Computed values

DFT (r2SCAN) predicts that NbRh5Zn4 [P4/mmm, no. 123] has a ρλ product along the least favorable axis of 19.2 ×10⁻¹⁶ Ω m². r2SCAN+rVV10 predicts that K2HgZrI6 [R3, no. 146] has a zirconium electric field gradient (Vzz) of 0.41 ×10²¹ V/m², an EFG asymmetry parameter η at the Zr site of 0.00, an absolute value of the nuclear quadrupole coupling constant of zirconium of 1.74 MHz and a highest pure quadrupole resonance frequency of zirconium of 0.522 MHz. DFT (r2SCAN) gives Y4ScSe5 [I4/m, no. 87] a DOS at EF of 0.51 per eV per atom. DFT (r2SCAN) gives Zr3CTe3 [P21/m, no. 11] an unscreened Drude ħω_p of 2.04 eV, a lowest bare plasma energy over all polarisations of 0.55 eV, a lowest bulk plasmon energy of 17.90 eV, a solar-weighted absorptance of an optically thick sample of 56 %, a daylight transmittance of a 10 nm film of 35 % and a width of the hyperbolic region of 0.00 eV. DFT (r2SCAN) predicts that LaNi3Au2 [P6/mmm, no. 191] has a ΔEf of -0.33 eV atom⁻¹. r2SCAN+U gives CoFe5(PO4)6 [R3] an average QTAIM charge of Co of 1.86 e, an average QTAIM charge of Fe of 2.05 e, an average QTAIM charge of P of 3.90 e and an average QTAIM charge of O of -1.48 e. r2SCAN+rVV10 predicts that La4Cu3Sb8 [I-42m, no. 121] has a nearest-neighbour Cu–Sb distance of 2.60 Å, a shortest Sb–Sb distance of 3.13 Å and a nearest-neighbour La–Cu distance of 3.27 Å. DFT (r2SCAN) predicts that NbCo7 [Fm-3m, no. 225] has a real dielectric function ε1(633 nm) of -7.0 and an imaginary part of the dielectric constant at a wavelength of 633 nm of 34. DFT (r2SCAN) gives Zr3ZnC2 [P63/mmc] an unscreened Drude ħω_p of 3.33 eV, a lowest bare plasma energy over all polarisations of 1.95 eV, a lowest bulk plasmon energy of 16.53 eV, a solar-weighted absorptance of an optically thick sample of 48 %, a daylight transmittance of a 10 nm film of 42 % and a width of the hyperbolic region of 0.00 eV. r2SCAN+rVV10 gives ordered Sn0.5Ge0.5Te [Pm, no. 6] a pressure derivative of the band gap of -63.7 meV/GPa, a calculated band gap volume deformation potential of 2.14 eV, a calculated direct-gap volume deformation potential aV of 2.14 eV and an inverse volume compressibility of 33.5 GPa. DFT (r2SCAN) predicts that Y4Pd3Zn [Pmm2, no. 25] has an imaginary part of the dielectric constant due to interband transitions at 3 eV of 7.4 and an imaginary part of the dielectric constant due to interband transitions at 5 eV of 6.2. DFT (r2SCAN) gives TlPtF6 [R-3, no. 148] a stiffness coefficient c15 of -3.7 GPa. DFT (r2SCAN) gives Cu4AuGa2 [Immm, no. 71] a N(EF) including spin-orbit coupling of 0.31 per eV per atom. DFT (r2SCAN) gives Sn-119 Mossbauer data on Rh4SnAs3 [Imm2, no. 44] a tin isomer shift referenced to SnO2 or CaSnO3 of 1.82 mm/s, a Sn quadrupole splitting of 0.57 mm/s, a tin electric field gradient (Vzz) of -6.75 ×10²¹ V/m² and an EFG asymmetry parameter η at the Sn site of 0.32. DFT (r2SCAN) predicts that CsAgAlF6 [Pnma] has a conduction-band density-of-states effective mass of 6.8 m_e, a CB effective density of states at 300 K of 4.4e+20 per cm³, a separation between the lowest conduction band and the next one of the same spin of 0.00 eV, a mh* of 18 m_e, a hole DOS effective mass of 13 m_e and an effective density of states at the valence band edge at 300 K of 1.1e+21 per cm³. DFT (r2SCAN) gives Hf2Ni2Al [P4/mbm, no. 127] (remark: metallic, and in good metals electrons carry most of the heat) a bulk modulus divided by modulus of rigidity of 2.24, a longitudinal wave velocity of 4.87 km/s, a shear sound velocity of 2.58 km/s, an average sound velocity of 2.88 km/s, a Debye temperature of 342 K and a κ_min of 0.89 W m⁻¹ K⁻¹.